{"formula": "NbMoN2", "sg": "P63/mmc", "xc": "r²SCAN", "calculated density [g/cc]": 8.64, "atomization energy per atom [eV atom⁻¹]": 6.30, "density of states at the Fermi energy [per eV per atom]": 0.28}
{"formula": "YPt2Be2", "sg": "I4/mmm", "xc": "r²SCAN", "calculated density [g/cc]": 10.63, "atomization energy per atom [eV atom⁻¹]": 5.51, "density of states at the Fermi energy [per eV per atom]": 0.406}
{"formula": "EuPb3", "sg": "Pm-3m, No. 221", "xc": "r2SCAN+rVV10", "calculated density [g/cc]": 10.98, "decomposition energy (negative if stable) [meV per atom]": -100, "atomization energy per atom [eV atom⁻¹]": 3.44, "density of states at the Fermi energy [per eV per atom]": 0.26}
{"formula": "Sc2FeZn", "sg": "P4/mmm", "xc": "r²SCAN", "calculated density [g/cc]": 4.95, "decomposition energy (negative if stable) [meV per atom]": 97, "atomization energy per atom [eV atom⁻¹]": 3.72, "density of states at the Fermi energy [per eV per atom]": 0.92}
{"formula": "Ba2Fe2O5", "sg": "Imma, No. 74", "xc": "r2SCAN+U", "calculated density [g/cc]": 5.85, "decomposition energy (negative if stable) [meV per atom]": 20}
{"formula": "ThCrAsO", "sg": "P4/nmm, No. 129", "xc": "r²SCAN", "calculated density [g/cc]": 8.89, "decomposition energy (negative if stable) [meV per atom]": -22, "atomization energy per atom [eV atom⁻¹]": 5.90, "density of states at the Fermi energy [per eV per atom]": 0.09}
{"formula": "Zr2BeCdAl2", "sg": "Cmcm, No. 63", "xc": "PBE", "calculated density [g/cc]": 5.67, "decomposition energy (negative if stable) [meV per atom]": 84, "atomization energy per atom [eV atom⁻¹]": 4.24, "density of states at the Fermi energy [per eV per atom]": 0.76}
{"formula": "La2Mn2SiO7", "sg": "P-421m", "xc": "r²SCAN", "calculated density [g/cc]": 5.18, "decomposition energy (negative if stable) [meV per atom]": 47, "atomization energy per atom [eV atom⁻¹]": 6.23}
{"formula": "MoIr", "sg": "P4/mmm, No. 123", "xc": "r²SCAN", "calculated density [g/cc]": 16.22, "decomposition energy (negative if stable) [meV per atom]": 22, "atomization energy per atom [eV atom⁻¹]": 6.69, "density of states at the Fermi energy [per eV per atom]": 0.45}
{"formula": "LaNi8", "sg": "C2/m", "xc": "r²SCAN", "calculated density [g/cc]": 8.55, "decomposition energy (negative if stable) [meV per atom]": 108, "atomization energy per atom [eV atom⁻¹]": 4.62, "density of states at the Fermi energy [per eV per atom]": 0.97}
{"formula": "Ni4ZnIn", "sg": "Amm2, No. 38", "xc": "r²SCAN", "calculated density [g/cc]": 9.31, "decomposition energy (negative if stable) [meV per atom]": 80, "atomization energy per atom [eV atom⁻¹]": 3.83, "density of states at the Fermi energy [per eV per atom]": 0.67}
{"formula": "Cs2HgNiBr6", "sg": "P-6m2, No. 187", "xc": "r²SCAN", "calculated density [g/cc]": 4.94, "decomposition energy (negative if stable) [meV per atom]": 19, "atomization energy per atom [eV atom⁻¹]": 2.67}
{"formula": "Al2VO4", "sg": "Imma, No. 74", "xc": "r2SCAN+U", "calculated density [g/cc]": 4.17}
{"formula": "hexagonal Na3P", "xc": "r2SCAN+rVV10", "calculated density [g/cc]": 1.83, "decomposition energy (negative if stable) [meV per atom]": -176, "atomization energy per atom [eV atom⁻¹]": 2.22, "expt.": "density = 1.74 g/cm³ (hexagonal, calculated density)"}
{"formula": "ScNbO4", "sg": "P4/nbm, No. 125", "xc": "r2SCAN+U", "calculated density [g/cc]": 5.19}
{"formula": "CaLu3HfN5", "sg": "Cm, No. 8", "xc": "r²SCAN", "calculated density [g/cc]": 10.27, "decomposition energy (negative if stable) [meV per atom]": 24, "atomization energy per atom [eV atom⁻¹]": 6.48}
{"formula": "Ra2AgO3", "sg": "P42/mmc, No. 131", "xc": "r²SCAN", "calculated density [g/cc]": 8.46, "decomposition energy (negative if stable) [meV per atom]": 40, "atomization energy per atom [eV atom⁻¹]": 4.25, "density of states at the Fermi energy [per eV per atom]": 0.07}
{"formula": "NaAlS2", "sg": "I4/mcm, No. 140", "xc": "r2SCAN+rVV10", "calculated density [g/cc]": 2.43, "decomposition energy (negative if stable) [meV per atom]": 31, "atomization energy per atom [eV atom⁻¹]": 4.14}
{"formula": "Zn2NiAl3O8", "sg": "R3m, No. 160", "xc": "r2SCAN+U", "calculated density [g/cc]": 4.88, "decomposition energy (negative if stable) [meV per atom]": 105, "density of states at the Fermi energy [per eV per atom]": 0.14}
{"formula": "K2Co3O6", "sg": "P1, No. 1", "xc": "r2SCAN+U+rVV10", "calculated density [g/cc]": 3.97}
{"formula": "ScInS3", "sg": "Fddd, No. 70", "case": "without spin polarization", "xc": "r²SCAN", "calculated density [g/cc]": 3.83, "atomization energy per atom [eV atom⁻¹]": 4.48}
{"formula": "LiMg4B3N6", "sg": "Im-3m, No. 229", "xc": "r²SCAN", "calculated density [g/cc]": 2.52, "decomposition energy (negative if stable) [meV per atom]": 197, "atomization energy per atom [eV atom⁻¹]": 4.89}
{"formula": "CrPSe3", "sg": "C2/m, No. 12", "xc": "r²SCAN", "calculated density [g/cc]": 4.42, "decomposition energy (negative if stable) [meV per atom]": 69, "atomization energy per atom [eV atom⁻¹]": 3.30, "density of states at the Fermi energy [per eV per atom]": 0.21}
{"formula": "Ba2CuNS", "sg": "I4mm, No. 107", "xc": "r2SCAN+rVV10", "calculated density [g/cc]": 4.93, "decomposition energy (negative if stable) [meV per atom]": 194, "atomization energy per atom [eV atom⁻¹]": 4.39}